Formula, Symmetry, System, Theory, Formation energy [eV]
Ir-Ga-Al compound Ir₄Ga₃Al, P4/mmm, "neutral antisite iridium on the gallium sublattice (site 1 of 2), 32-atom cell, from the pure elements", MACE-MPA-0 (machine-learned potential), 2.10